First-principles data

Within DFT (r2SCAN), the (010) surface plane of orthorhombic CoPTe (#29) (5.8 Å film) is found to have a conduction band minimum below the vacuum level of 4.42 eV.
Within BEEF-vdW, the (100) surface plane of monoclinic Bi2O2Se (#15) (12.4 Å film) is found to have a conduction band minimum below the vacuum level of 3.08 eV.
The (110) surface plane of orthorhombic Sr2HgAsSb (#36) (8.8 Å film) was studied in DFT-PBEsol, where its conduction band minimum below the vacuum level equals 2.42 eV.
Within DFT-PBEsol, the (001) surface of GdNbO4 (I41/a) (11.0 Å film) is found to have a conduction band minimum below the vacuum level of 4.09 eV.
The (100) surface of AgCuIn2Te4 (I-42m) (6.3 Å film) was studied in DFT-PBEsol, where its conduction band minimum below the vacuum level equals 4.49 eV.
A sheet of PtTeSe4 was studied in vdW-DF3-opt2, where its conduction band minimum below the vacuum level equals 4.73 eV.
The (010) surface plane of monoclinic Ba5SnS6 (#12) (6.6 Å film) was studied in SCAN+rVV10, where its conduction band minimum below the vacuum level equals 1.85 eV.
The (100) surface plane of tetragonal Y2VAsO8 (#119) (7.1 Å film) was studied in rSCAN, where its conduction band minimum below the vacuum level equals 3.92 eV.
The (010) surface plane of orthorhombic NiV2O6 (#38) (8.0 Å film) was studied in r²SCAN+rVV10, where its conduction band minimum below the vacuum level equals 6.81 eV.
The (100) surface plane of orthorhombic AgInSe2 (14.6 Å film) was studied in optB88-vdW, where its conduction band minimum below the vacuum level equals 5.02 eV.
Within DFT (r2SCAN), a (100) film of TlHBr2 (about 7 Å thick (on the ordered crystal's own axes), with I for the outermost Br) is found to have a conduction band minimum below the vacuum level of 2.99 eV.
The (110) surface plane of monoclinic BaZnP (#12) (11.7 Å film) was studied in PBEsol+D3, where its conduction band minimum below the vacuum level equals 2.48 eV.
The (11-20) surface plane of rhombohedral ZnAlPS (#160) (9.6 Å film) was studied in HISS, where its conduction band minimum below the vacuum level equals 3.75 eV.
Within rVV10, a nanosheet of rhombohedral Te2As2Se (#166) (3 layers) is found to have a conduction band minimum below the vacuum level of 4.57 eV.
The (010) surface of Si2GeSn (Fmm2) (14.5 Å film, hydrogen-capped) was studied in EV93, where its conduction band minimum below the vacuum level equals 3.37 eV.
The (001) surface of BaZnCl4 (Pbcn) (6.8 Å film) was studied in r²SCAN+D4, where its conduction band minimum below the vacuum level equals 2.62 eV.
Within DFT-PBEsol, the (001) surface plane of cubic AuBiTe (#198) (6.9 Å film) is found to have a conduction band minimum below the vacuum level of 4.27 eV.
A film, in (010) orientation, of ordered Mg0.2Cd0.2Zn0.6Te (about 9 Å thick (on the ordered crystal's own axes), with S for the outermost Te) was studied in DFT-PBEsol, where its conduction band minimum below the vacuum level equals 4.03 eV.
Within DFT-PBEsol, the (11-20) surface of Ga2Al2BAs5 (R3m) (3.9 Å film) is found to have a conduction band minimum below the vacuum level of 3.88 eV.
The (10-10) surface plane of hexagonal Fr3OI (#194) (21.1 Å film) was studied in DFT-PBEsol, where its conduction band minimum below the vacuum level equals 1.97 eV.
The (100) surface plane of tetragonal Cs2PtF4Cl2 (#139) (7.0 Å film) was studied in DFT (r2SCAN), where its conduction band minimum below the vacuum level equals 4.61 eV.
Within DFT-PBEsol, the (010) surface plane of orthorhombic CsTlCu2Cl4 (#23) (7.9 Å film) is found to have a conduction band minimum below the vacuum level of 2.59 eV.
The (100) surface of LaBiO2Te (I4mm) (6.1 Å film) was studied in DFT (r2SCAN), where its conduction band minimum below the vacuum level equals 4.20 eV.
The (001) surface plane of tetragonal Rb2K2OBr2 (#139) (8.6 Å film) was studied in DFT (LDA), where its conduction band minimum below the vacuum level equals 1.04 eV.
Within hybrid DFT (HSE06), the (110) surface plane of tetragonal Mg4CuO5 (#139) (6.3 Å film) (remark: doubtful) is found to have a conduction band minimum below the vacuum level of 3.07 eV.
Within TASK, the (11-20) surface plane of rhombohedral Pb4SnS5 (#166) (8.3 Å film) is found to have a conduction band minimum below the vacuum level of 2.42 eV.
The (100) surface plane of orthorhombic Ag2S3 (#43) (6.0 Å film) was studied in DFT-PBEsol, where its conduction band minimum below the vacuum level equals 4.74 eV.
Within DFT (LDA), the (100) surface plane of orthorhombic CaPb4S5 (#71) (8.3 Å film) is found to have a conduction band minimum below the vacuum level of 3.23 eV.
Within DFT (LDA), a nanosheet of monoclinic Sn2PtSe6 (#12) (1 layer) is found to have a conduction band minimum below the vacuum level of 4.79 eV.
The (010) surface plane of monoclinic RbAuSeS2 (#15) (12.4 Å film) was studied in DFT (r2SCAN), where its conduction band minimum below the vacuum level equals 2.59 eV.
Within DFT (LDA), the (100) surface of Zn3Se2Te (I-4m2) (4.1 Å film) is found to have a conduction band minimum below the vacuum level of 3.48 eV.
The (11-20) surface plane of rhombohedral ordered Mg0.4Cd0.6S0.8Se0.2 (#160) (6.2 Å film) was studied in DFT-PBEsol, where its conduction band minimum below the vacuum level equals 3.80 eV.